La3NTe3 [No. 12] was studied in r²SCAN+rVV10, where its enthalpy of formation equals -1.88 eV atom⁻¹. Within r²SCAN+rVV10, Ag2AuSiTe4 [No. 121] is found to have a DOS at the Fermi level of 0.64 per eV per atom. Within r²SCAN, B2CrFe6 [No. 71] is found to have an enthalpy of formation of -0.01 eV atom⁻¹. Within r²SCAN, B4Ti3W3 [No. 38] is found to have a nearest-neighbour B–B distance of 1.84 Å, a first-neighbor distance r(Ti–B) of 2.36 Å and a first-neighbor distance r(W–B) of 2.36 Å. Within r²SCAN+rVV10, Cl6HoLiNa2 [No. 146] is found to have a volume per atom of 23.7 Å3/atom. AgPdTiZr [No. 99] was studied in r²SCAN, where its electric field gradient V_zz at Ag equals -6.57 ×10²¹ V/m² and its η_Q(Ag) equals 0.00. Within r²SCAN, AlIrRuV [No. 216] is found to have a volume-normalised absorption cross-section of a small spherical particle in water over 400–700 nm of 7.1 μm²/μm³ and a volume-normalised absorption cross-section of a small spherical particle in water over 700–1350 nm of 1.7 μm²/μm³. Within r²SCAN, AgAu2In [No. 59] is found to have a calculated energy gap of 0.00 eV. C2O6RbTl2 [No. 2] was studied in r²SCAN+rVV10, where its enthalpy of formation equals -1.38 eV atom⁻¹. Cu2LaSi [No. 166] was studied in r²SCAN, where its 450 nm reflectance equals 43 %, its 550 nm reflectance equals 53 %, its 633 nm reflectance equals 51 % and its 650 nm reflectance equals 50 %. CaCrO4 [Cmcm] was studied in r²SCAN, where its electron density-of-states effective mass equals 6.1 mₑ, its effective DOS N_c (T = 300 K) equals 3.8e+20 per cm³, its E_CB2 − E_CB1 equals 0.00 eV, its m_h* equals 2.5 mₑ, its hole DOS mass m_dh equals 6.1 mₑ and its N_v at room temperature equals 3.8e+20 per cm³. Pd12SbY3 [No. 123] was studied in r²SCAN, where its ε_1 at 633 nm equals 7.2 and its optical dielectric constant (imaginary part, 633 nm) equals 18. Ca5Sb4Sr [No. 12] was studied in r²SCAN+rVV10, where its energy spacing of the two uppermost valence bands equals 0.73 eV. Ag2CsO6Se2 [No. 2] was studied in r²SCAN, where its electron effective mass at 12° from the normal to the ab plane equals 3.6 mₑ, its effective electron mass at 16° to the a* axis equals 7.6 mₑ and its effective electron mass along a direction 15° from [010] equals 19 mₑ. Within r²SCAN, SrYIr4 [F-43m] is found to have an interband ε_2 at 0.5 eV of 51, an interband ε_2 at 0.75 eV of 61, an interband ε_2 at 1 eV of 49, an interband ε_2 at 1.25 eV of 55, an interband ε_2 at 1.5 eV of 68 and an interband ε_2 at 2 eV of 35. GeHP [No. 36] was studied in r²SCAN+rVV10, where its first-neighbor distance r(P–H) equals 1.42 Å and its first-neighbor distance r(Ge–P) equals 2.41 Å. Within r²SCAN, MnAsS [P21/c] is found to have an average QTAIM atomic volume of Mn of 11.6 Å³, an average QTAIM atomic volume of As of 22.7 Å³ and an average QTAIM atomic volume of S of 22.7 Å³. Within r²SCAN, Fe2IrPt [No. 139] is found to have an avg. Bader charge (Fe) of 0.81 e, an avg. Bader charge (Ir) of -0.76 e and an avg. Bader charge (Pt) of -0.85 e. Within r²SCAN, SrCoAuP [P4/nmm] is found to have a Co 3d electron count per atom (filled states) of 8.0, an occupied Co 3d band center relative to the Fermi level of -2.19 eV, an Au 5d electron count per atom (filled states) of 9.8, an occupied Au 5d band center relative to the Fermi level of -4.51 eV, a P 3p electron count per atom (filled states) of 4.1 and an occupied P 3p band center relative to the Fermi level of -4.22 eV. Within r²SCAN, AgOSY [No. 166] is found to have an Ag 4d electron count per atom (filled states) of 9.8, an occupied Ag 4d band centre relative to the VBM of -3.45 eV, an Y 4d electron count per atom (filled states) of 1.3, an occupied Y 4d band centre relative to the VBM of -3.49 eV, an O 2p electron count per atom (filled states) of 4.9 and an occupied O 2p band centre relative to the VBM of -3.22 eV. Within r²SCAN+U, CrLi4O6Ta [No. 5] is found to have a magnitude of the Cr spin magnetic moment with spin-orbit coupling of 2.42 Bohr magnetons. Within r²SCAN, the 119Sn Mössbauer spectrum of La4Cu2Sn5 [C2/m] is found to have a mean IS (vs. CaSnO3 or SnO2) of 1.96 mm/s. Within r²SCAN, Ga2GeLa8 [No. 12] is found to have a ħω_p (intraband, unscreened) of 2.15 eV, a minimum unscreened ħω_p over polarizations of 2.02 eV, a lowest plasmon energy of 11.77 eV, a plasmonic quality factor −ε_1/ε_2 at 633 nm of 0.26, a solar absorptivity of the opaque material of 36 % and a visible light transmission (VLT) through a 10 nm film of 19 %. Tl3Sr2PaTe6 [C2/m] was studied in r²SCAN+rVV10, where its energy spacing of the two uppermost valence bands equals 0.65 eV.